## C14 Laves phase Fe2Ta
MACE-MPA-0 (machine-learned potential) results
volume per atom: 13.2 Å3/atom